Within MACE-MPA-0 (machine-learned potential), ScIr2Ga2 in I4/mmm is found to have a heat of formation of -0.6 eV per atom.
Ti4Zn in I4/mmm was studied in r²SCAN, where its heat of formation equals -0.1 eV per atom.
B1 BeO was studied in MACE-MPA-0 (machine-learned potential), where its heat of formation equals -2.4 eV per atom. In experiments on BeO (hexagonal, P63mc), the formation enthalpy is -610.9 kJ/mol, or -3.166 eV/atom (293 K).
Within PET-OMat-S (machine-learned potential), Sr2Zn3Ge in Pmm2 is found to have a heat of formation of -0.4 eV per atom.
Cu3WAs2 in P-4m2 was studied in HSE, where its heat of formation equals 0.1 eV per atom.
Within GGA-PBEsol, MgHgBeS3 in Imm2 is found to have a heat of formation of -0.8 eV per atom.
Within DFT-LDA, Ta2CN in P3m1 is found to have a heat of formation of -0.6 eV per atom.
Within PBEsol+D3(BJ), AgS2 in Cc (remark: doubtful: it includes the strain energy of another functional's geometry) is found to have a heat of formation of -0.1 eV per atom.
Within PET-MAD-S 1.6 (machine-learned potential), Fr2NbSeI5 in I4mm is found to have a heat of formation of -1.3 eV per atom.
MgY2SiO6 in I4/m was studied in SevenNet-0 (machine-learned potential), where its heat of formation equals -3.1 eV per atom.
K2VBr3F in Immm was studied in r²SCAN+D3(BJ)-ATM (remark: not the ground state), where its heat of formation equals -2.1 eV per atom.
Ge3Sn in C2/m was studied in HSE (remark: doubtful: it includes the strain energy of another functional's geometry), where its heat of formation equals 0.0 eV per atom.
Sr3BiO in Pm-3m was studied in DFT-LDA, where its heat of formation equals -1.7 eV per atom.
Within GGA-PBEsol, BaCdGa2Al in I-4m2 is found to have a heat of formation of -0.4 eV per atom.
Within HSE, Hg3SSe2 in C2/c is found to have a heat of formation of -0.2 eV per atom.
Within r²SCAN+D3(BJ), CaBi2O4 in C2/m is found to have a heat of formation of -1.9 eV per atom.
Within RPA@r²SCAN, Li2SOH2 in Pmn21 is found to have a heat of formation of -1.3 eV per atom.
CsZnSbBr4Cl2 in C2 was studied in GGA-PBEsol, where its heat of formation equals -1.2 eV per atom.
Within r²SCAN, CsCl-type MoAl is found to have a heat of formation of 0.1 eV per atom.
TiNi2Pb in Fm-3m was studied in optB88-vdW, where its heat of formation equals -0.1 eV per atom.
Ba2SrSeO6 in Fm-3m was studied in BLYP (remark: doubtful: it includes the strain energy of another functional's geometry), where its heat of formation equals -2.1 eV per atom.
WTaNb2C2 in P3m1 was studied in GGA-PBEsol, where its heat of formation equals -0.5 eV per atom.
Ti6PtPd in Pm-3 was studied in SCAN+rVV10, where its heat of formation equals -0.7 eV per atom.
La2Zn2AsSbO2 in P4mm was studied in DFT-LDA (remark: doubtful: it includes the strain energy of another functional's geometry), where its heat of formation equals -2.0 eV per atom.
BaMgBO3F in P-6 was studied in r²SCAN+D3(BJ)-ATM, where its heat of formation equals -3.2 eV per atom.
Within r²SCAN, Sc3PtGa3Si2 in P-62m is found to have a heat of formation of -0.8 eV per atom.
CdLu3N in Pm-3m was studied in HSE, where its heat of formation equals -0.9 eV per atom.
Within PET-MAD-S 1.6 (machine-learned potential), YPd2Al in R-3m is found to have a heat of formation of -0.9 eV per atom.
Na2InAlSe3S in P1 was studied in r²SCAN, where its heat of formation equals -1.2 eV per atom.
BaMnN3 in Cmcm was studied in SevenNet-l3i5 (machine-learned potential), where its heat of formation equals -0.6 eV per atom.
Within PET-OMAD-S (machine-learned potential), Hf3GaN2 in Immm is found to have a heat of formation of -1.1 eV per atom.
InO in I4/mmm was studied in r²SCAN, where its heat of formation equals -1.6 eV per atom.